Simulation summary

Q: What does AFQMC on cohesion (with the RPA's size correction) give for CaS2Sr (space group P4/nmm)?
A: The cohesive energy by AFQMC is 4.82 eV per atom and the share of the cohesive energy that comes from correlation is 27 %.

Q: What does PBEsol give for AlCoMg (space group Imma)?
A: The shear modulus is 65 GPa and the Young's modulus is 162 GPa.